Calculations on gaseous Ru(CO)4(thf) (name: tetracarbonyl(tetrahydrofuran)ruthenium) with ωB97X-D3(BJ) yield a ZPE of 4.165 eV.
Calculations on gaseous ZnPh2⁻ (doublet, anion of: diphenylzinc) with ωB97X-D3(BJ) (remark: the ion is at best metastable) yield a ZPE of 4.893 eV.
With ωB97X-D3(BJ), we obtain for gaseous Zn(iPr) (name: isopropylzinc) a ZPE of 2.507 eV.
Calculations on gaseous CuCl(PF3)⁻ (doublet, anion of: chloro(trifluorophosphine)copper) with ωB97X-D3(BJ) yield a ZPE of 0.250 eV, a smallest harmonic wavenumber of 64 cm^-1 and a largest harmonic wavenumber of 800 cm^-1.
With ωB97X-D3(BJ), we obtain for gaseous Co(allyl)⁻ (quartet, anion of: (allyl)cobalt) (remark: a ground state's spin is unsure) a ZPE of 1.832 eV.
Calculations on gaseous SbO2(OH)⁻ (doublet, anion of: hydroxodioxoantimony) with ωB97X-D3(BJ) yield a ZPE of 0.481 eV, a smallest harmonic wavenumber of 204 cm^-1 and a largest harmonic wavenumber of 3843 cm^-1.
With ωB97X-D3(BJ), we obtain for gaseous Mo(PhEt)(CO)2⁻ (doublet, anion of: dicarbonyl(ethylbenzene)molybdenum) a ZPE of 4.721 eV.
Calculations on gaseous RuI2(CO)3 (name: tricarbonyldiiodoruthenium) with ωB97X-D3(BJ) yield a ZPE of 0.742 eV.
Calculations on gaseous AlMe2(SiMe3) (name: dimethyl(trimethylsilyl)aluminium) with ωB97X-D3(BJ) yield a ZPE of 4.974 eV.
Calculations on gaseous SbCl (name: antimony monochloride) with ωB97X-D3(BJ) yield a ZPE of 0.024 eV and a harmonic wavenumber (ωe) of 388 cm^-1.
Calculations on gaseous B(NMe2)2⁺ (singlet, cation of: bis(dimethylamido)boron) with ωB97X-D3(BJ) yield a ZPE of 4.679 eV.
Calculations on gaseous NHBr (name: bromohydridonitrogen) with ωB97X-D3(BJ) yield a ZPE of 0.331 eV.
Calculations on gaseous Sn(iPr)⁻ (triplet, anion of: isopropyltin) with ωB97X-D3(BJ) yield a ZPE of 2.495 eV.
Calculations on gaseous WH2F⁺ (triplet, cation of: fluorodihydridotungsten) with ωB97X-D3(BJ) yield a ZPE of 0.405 eV.
With ωB97X-D3(BJ), we obtain for gaseous MoO(NMe2)⁻ (triplet, anion of: (dimethylamido)oxomolybdenum) a ZPE of 2.276 eV.
With ωB97X-D3(BJ), we obtain for gaseous OsI4 (name: osmium tetraiodide) a ZPE of 0.074 eV, a smallest harmonic wavenumber of 42 cm^-1 and a largest harmonic wavenumber of 256 cm^-1.
Calculations on gaseous SiH2(thf)⁺ (doublet, cation of: dihydrido(tetrahydrofuran)silicon) with ωB97X-D3(BJ) yield a ZPE of 3.708 eV.
With ωB97X-D3(BJ), we obtain for gaseous AsCl2(NCO)⁺ (doublet, cation of: dichloro(isocyanato)arsine) a ZPE of 0.455 eV, a smallest harmonic wavenumber of 38 cm^-1 and a largest harmonic wavenumber of 2360 cm^-1.
With ωB97X-D3(BJ), we obtain for gaseous MgF⁻ (singlet, anion of: magnesium monofluoride) a ZPE of 0.034 eV and a harmonic wavenumber (ωe) of 553 cm^-1.
With ωB97X-D3(BJ), we obtain for gaseous MoO2Cl(NEt2) (name: chloro(diethylamido)dioxomolybdenum) a ZPE of 4.047 eV.
Calculations on gaseous CoCp(PH3)⁻ (doublet, anion of: (cyclopentadienyl)(phosphine)cobalt) with ωB97X-D3(BJ) yield a ZPE of 2.961 eV.
With ωB97X-D3(BJ), we obtain for gaseous InF3(thf)⁻ (doublet, in loosely held pieces, anion of: trifluoro(tetrahydrofuran)indium) a ZPE of 3.363 eV.
Calculations on gaseous AlF3(NHMe2) (name: (dimethylamine)trifluoroaluminium) with ωB97X-D3(BJ) yield a ZPE of 2.852 eV.
With ωB97X-D3(BJ), we obtain for gaseous Rh(CO)3(NO)⁻ (doublet, anion of: tricarbonyl(nitrosyl)rhodium) a ZPE of 0.787 eV.
Calculations on gaseous SnCl4(NCMe)⁻ (doublet, in loosely held pieces, anion of: (acetonitrile)tetrachlorotin) with ωB97X-D3(BJ) yield a ZPE of 1.363 eV.
Calculations on gaseous Zn(NCO)2 (name: bis(isocyanato)zinc) with ωB97X-D3(BJ) yield a ZPE of 0.725 eV, a smallest harmonic wavenumber of 22 cm^-1 and a largest harmonic wavenumber of 2390 cm^-1.
Calculations on gaseous WF5(NH2)⁻ (doublet, anion of: amidopentafluorotungsten) with ωB97X-D3(BJ) yield a ZPE of 0.986 eV.
With ωB97X-D3(BJ), we obtain for gaseous CuCl(OH)⁻ (singlet, anion of: chloro(hydroxo)copper) a ZPE of 0.354 eV.
With ωB97X-D3(BJ), we obtain for gaseous Si2HCl5 (name: pentachlorodisilane) a ZPE of 0.524 eV, a smallest harmonic wavenumber of 24 cm^-1 and a largest harmonic wavenumber of 2296 cm^-1.
With ωB97X-D3(BJ), we obtain for gaseous SbCl2(SMe)⁻ (doublet, anion of: dichloro(methanethiolato)antimony) a ZPE of 1.115 eV, a smallest harmonic wavenumber of 34 cm^-1 and a largest harmonic wavenumber of 3181 cm^-1.
Calculations on gaseous SnMe(OH)3 (name: trihydroxo(methyl)tin) with ωB97X-D3(BJ) yield a ZPE of 2.074 eV.
With ωB97X-D3(BJ), we obtain for gaseous MnF2⁻ (quintet, anion of: manganese difluoride) a ZPE of 0.083 eV.